compound  space group  method  net moment [μB/atom]
CaZrMoO₆  P2₁2₁2, #18  GGA-PBE  0.00
Rb3ZnH5  I4/mcm  r2SCAN meta-GGA  0.00